α-quartz SiO2 (P3221), Ga on Si's site next to interstitial Li, charge +1, spin 1/2, about C1 symmetry by r2SCAN on HSE06 geometries (remark: HSE06, which gave the structure, may spread the hole too far) => total spin population on the Ga atoms -0.01 electrons, total spin population on the Li atoms 0.00 electrons, total spin population on the O atoms 1.03 electrons, total spin population on the Si atoms -0.02 electrons
wurtzite GaN, Zn_Ga–Zn_Ga complex, charge state -1, total spin 1/2, point group approx. Cs by HSE => total spin population on the Ga atoms -0.01 electrons, total spin population on the N atoms 0.94 electrons, total spin population on the Zn atoms 0.07 electrons